{"formula": "Mg11O48RuW12", "sg": "P2, monoclinic", "xc": "r²SCAN with spin-orbit coupling", "spin splitting at the valence edge in r2SCAN [meV]": 0.000, "linear coefficient of the valence edge's spin splitting in r2SCAN [eV Å]": 0.05, "share of Rashba's pattern in the valence edge's spins in r2SCAN [%]": 15, "share of the valence edge's spins on one axis in r2SCAN [%]": 54, "overall share of the valence edge's spins on one axis in r2SCAN [%]": 54}
{"formula": "As2Be2Ca", "sg": "P-3m1, trigonal", "xc": "r²SCAN with spin-orbit coupling", "spin splitting at the valence edge in r2SCAN [meV]": 0.000, "linear coefficient of the valence edge's spin splitting in r2SCAN [eV Å]": 0.00, "share of Rashba's pattern in the valence edge's spins in r2SCAN [%]": 0.00, "spin splitting at the conduction edge in r2SCAN [meV]": 0.000, "linear coefficient of the conduction edge's spin splitting in r2SCAN [eV Å]": 0.00}
{"formula": "Ag12Ca5CdTe12", "sg": "P-31m, trigonal", "xc": "r²SCAN with spin-orbit coupling", "spin splitting at the valence edge in r2SCAN [meV]": 0.000, "linear coefficient of the valence edge's spin splitting in r2SCAN [eV Å]": 0.00, "share of Rashba's pattern in the valence edge's spins in r2SCAN [%]": 0.00, "spin splitting at the conduction edge in r2SCAN [meV]": 0.000, "linear coefficient of the conduction edge's spin splitting in r2SCAN [eV Å]": 0.00}